r2SCAN molecular dynamics predicts that the recoil ejection of F from the surface of Si0.5Ge0.5(100)-(2×1), with one H on each dimer atom, then modified (H replaced by F: 4.9 per nm²) (kick along the outward normal to the F atom, which has 1 F-Si bond to the surface and is outermost, 1.22 nm² cell at 0 K, one trajectory after a recoil of 5.167 eV, the departing fragment being the kicked atoms with any ligands that hung on them, less any that have broken away) (remark: may be off, as the trajectory didn't conserve energy well) has a greatest force pulling the departing fragment back of 4.45 eV/Å and a rise of the departing fragment at the greatest force of 1.41 Å.

r2SCAN molecular dynamics gives the recoil ejection of Si from the surface of reconstructed β-Si₃N₄(0001) surface, free of adsorbates (kick 50° from the outward normal at a random open azimuth to the Si atom, which has 3 Si-N bonds to the surface and lies 0.66 Å below the highest atom, 1.50 nm² cell at 0 K, one trajectory after a recoil of 22.33 eV, the departing fragment being the kicked atoms with any ligands that hung on them, less any that have broken away) a greatest force pulling the departing fragment back of 6.20 eV/Å and a rise of the departing fragment at the greatest force of 4.17 Å.

r2SCAN molecular dynamics gives the recoil ejection of AlCl2 from the surface of α-Al₂O₃(0001) slab with O exchanged for 2 Cl at a density of 5.1 per nm², starting from the clean surface (centre-of-mass kick of 4.294 eV on AlCl₂ along the outward normal, anchored by 2 Al-Cl bonds, Al 1.59 Å under the highest atom, 1.37 nm² cell, 0 K, one trajectory, fragment defined as the kicked atoms plus attached ligands, excluding any that came off) (remark: may be off, as the trajectory didn't conserve energy well) a greatest force pulling the departing fragment back of 3.22 eV/Å and a rise of the departing fragment at the greatest force of 1.20 Å.

r2SCAN molecular dynamics gives the recoil ejection of Al(NH3) from the surface of AlN(0001) with a 75:25 NH₂/NH₃ termination of the top Al atoms (centre-of-mass kick of 23.66 eV on Al(NH₃) along the outward normal, anchored by 3 Al-N bonds, Al 2.54 Å under the highest atom, 1.00 nm² cell, 0 K, one trajectory, fragment defined as the kicked atoms plus attached ligands, excluding any that came off) a greatest force pulling the departing fragment back of 6.89 eV/Å and a rise of the departing fragment at the greatest force of 1.04 Å.

r2SCAN molecular dynamics predicts that the recoil ejection of CuN from the surface of initially clean Cu(111) with 6.1 N atoms added per nm² (kick along the outward normal to the group CuN as a whole with ligands that it shared with its neighbours, which has 5 Cu-Cu, 1 Cu-N and 3 N-Cu bonds to the surface and whose Cu is outermost, 0.66 nm² cell at 0 K, one trajectory after a recoil of 8.445 eV, the departing fragment being the kicked atoms with any ligands that hung on them, less any that have broken away) has a greatest force pulling the departing fragment back of 5.01 eV/Å and a rise of the departing fragment at the greatest force of 1.23 Å.